Computed values

| Crystal | Space group | Theory | Result |
|---|---|---|---|
| monoclinic SrBeGe2O6 | C2/c | hybrid DFT (HSE06) | calculated smallest direct band-gap energy Eg,dir 5.18 eV; calculated band gap with SOC 5.06 eV |
| monoclinic Cs2Sr2NpS6 | C2/m | hybrid DFT (HSE06) | calculated smallest direct band-gap energy Eg,dir 1.80 eV |
| BiCdS2Br | C2/m | hybrid DFT (HSE06) | calculated smallest direct band-gap energy Eg,dir 2.58 eV; calculated band gap with SOC 2.16 eV; calculated minimum vertical band gap in the presence of SOC 2.16 eV |
| orthorhombic RaLaEuZnO5 | Fmmm | hybrid DFT (HSE06) | calculated smallest direct band-gap energy Eg,dir 2.33 eV |
| trigonal TlAgBaCl6 | P312 | r2SCAN+rVV10 | calculated smallest direct band-gap energy Eg,dir 1.51 eV; calculated band gap with SOC 1.36 eV |
| laurionite-type strontium hydroxide iodide | - | hybrid DFT (HSE06) | calculated smallest direct band-gap energy Eg,dir 4.87 eV; calculated band gap with SOC 4.72 eV; calculated minimum vertical band gap in the presence of SOC 4.72 eV |
| Ca3AlAs3 | Cmce | hybrid DFT (HSE06) | calculated smallest direct band-gap energy Eg,dir 1.62 eV; calculated band gap with SOC 1.55 eV |
| orthorhombic Na3MoO3N | Pmn21 | hybrid DFT (HSE06) | calculated smallest direct band-gap energy Eg,dir 5.22 eV; calculated band gap with SOC 5.06 eV |
| trigonal La10MgTi7O30 | P3 | hybrid DFT (HSE06) | calculated smallest direct band-gap energy Eg,dir 3.88 eV; calculated band gap with SOC 3.79 eV |
| triclinic Au2SeBr3 | P-1 | hybrid DFT (HSE06) | calculated smallest direct band-gap energy Eg,dir 0.87 eV; calculated band gap with SOC 0.76 eV; calculated minimum vertical band gap in the presence of SOC 0.85 eV |
| CaAg2S2 | P-3m1 | hybrid DFT (HSE06) | calculated smallest direct band-gap energy Eg,dir 1.87 eV; calculated band gap with SOC 1.83 eV |
| KRuF6 | R-3m | hybrid DFT (HSE06) | calculated smallest direct band-gap energy Eg,dir 3.91 eV |
| Na5AlO4 | Pmmn | hybrid DFT (HSE06) | calculated smallest direct band-gap energy Eg,dir 4.07 eV; calculated band gap with SOC 4.07 eV |
| monoclinic PuNb2O8 | C2/m | hybrid DFT (HSE06) | calculated smallest direct band-gap energy Eg,dir 3.23 eV |
| Sr3MgTa2O9 | P-3m1 | GW (G0W0 from r2SCAN) | calculated smallest direct band-gap energy Eg,dir 5.84 eV; quasiparticle renormalization factor Z at the VBM 0.77; spectral weight of the quasiparticle peak at the CBM 0.82; calculated band gap with SOC 5.51 eV; calculated minimum vertical band gap in the presence of SOC 5.76 eV |
| monoclinic PtVSe4 | Cm | hybrid DFT (HSE06) | calculated smallest direct band-gap energy Eg,dir 1.14 eV |